Calculated properties

MACE-MPA-0 (machine-learned potential) run on TiW₄ (C2/m) finished: lowest zone-center optical phonon frequency (negative if imaginary) = 126.5 1/cm
PBE run on NbMoCN (P6₃mc) finished: lowest zone-center optical phonon frequency (negative if imaginary) = 132.3 1/cm
rVV10 run on MnZnCl₄ (C2/m) finished: lowest zone-center optical phonon frequency (negative if imaginary) = 63.94 1/cm
r2SCAN run on In₄AlAs₂Sb₃ (R3m) finished: lowest zone-center optical phonon frequency (negative if imaginary) = 27.54 1/cm
SevenNet-l3i5+D3(BJ) (machine-learned potential) run on Mg₂CdHg₂S₅ (I4̄m2) finished: lowest zone-center optical phonon frequency (negative if imaginary) = 22.85 1/cm
PET-OMat-S (machine-learned potential) run on GeSi2C2Sn (P3m1) finished: lowest zone-center optical phonon frequency (negative if imaginary) = 77.17 1/cm
SevenNet-0 (machine-learned potential) run on Cu₂GaAlO₄ (Pnnm) finished: lowest zone-center optical phonon frequency (negative if imaginary) = 51.85 1/cm
PBE run on InBP₂ (R3m) finished: lowest zone-center optical phonon frequency (negative if imaginary) = 88.09 1/cm